nickel [Fm-3m], step edge parallel to [011] between (100) terraces, no reconstruction, monolayer-high, from the (3 -1 1) vicinal surface with 3.7 Å wide terraces by r2SCAN+rVV10 on rescaled PBEsol geometries (remark: this method missed its lab check) -> step formation energy E_step per unit cell along the step 192 meV, step line energy 78.3 meV/Å